We ran r²SCAN+rVV10 on a short-circuited TiN(111)/Al0.67Sc0.33N(0001)/TiN(111) capacitor with a wurtzite film and Ti-terminated electrodes (8 cation planes thick, ordered alloy with zigzag chains of the rarer cation, rock-salt TiN strained to fit the film, single domain, with Ga in place of all the outermost cations at its top interface, polarized toward the top interface, at the interface that the polarization points away from) (remark: not checked against measurements; the electrode is strained by up to 5.6%; an interface reacted) and found that its area-normalised count of contacts from film scandium to electrode titanium is 14.5 per nm², its minimum Sc(film)–Ti(electrode) interatomic distance d_min is 2.68 angstrom and its average Sc(film)–Ti(electrode) bond length is 3.18 angstrom.